Calculated properties

formula & space group & case & method & remark & result \\
\hline
NbTaHf$_{2}$Ge$_{2}$ & Immm, No. 71 & +1.5% shear, axes [001] and [010] & r²SCAN & without LO-TO splitting & highest-frequency Γ mode without LO–TO splitting 281 1/cm \\
NbZrSb & I4/mmm, No. 139 & - & r²SCAN & without LO-TO splitting & highest-frequency Γ mode without LO–TO splitting 242 1/cm \\
Ti3Si4 & I4/mmm & on the lattice of W3Si4 & r²SCAN & - & density of states N(E) averaged over approximately E$_{F}$ ± 0.2 eV 0.780 states/eV per atom \\
GaInCu$_{2}$Se$_{4}$ & I-42m, No. 121 & - & PET-OMat-S (machine-learned potential) & - & maximum zone-centre phonon frequency ω$_{max}$ of the modelled cell 234.1 1/cm \\
ZnFe$_{3}$ & R-3m, No. 166 & - & PBEsol & - & net spin moment 1.71 Bohr magnetons per atom \\
Ga$_{4}$BP$_{4}$Sb & R3m, No. 160 & P = 3 GPa & HSE12 & - & volume 19.4 Å³/atom \\
Hg$_{2}$Cd$_{3}$S$_{4}$Te & Imm2, No. 44 & +3% biaxial strain parallel to (100), zero out-of-plane strain & r²SCAN & without LO-TO splitting & highest-frequency Γ mode without LO–TO splitting 251 1/cm \\
Mg2IrAl3 & R-3m & - & PBEsol & without LO-TO splitting & highest-frequency Γ mode without LO–TO splitting 474 1/cm \\
LaAlCl6 & Fm-3m & - & PBEsol & - & volume 32.4 Å³/atom \\
Ga$_{2}$Mn$_{4}$VTa & I4/mmm, No. 139 & - & r²SCAN & doubtful & volume 14.1 Å³/atom \\
CuNiYLa & Amm2, No. 38 & - & r²SCAN & - & volume 22.3 Å³/atom \\
NaKSb$_{2}$O$_{4}$ & C2, No. 5 & - & PBE0 & doubtful: it includes the strain energy of another functional's geometry & energy of mixing ΔE$_{mix}$ (reference states: KSbO$_{2}$ and NaSbO$_{2}$, both in space group C2/c) 8.465 meV/atom \\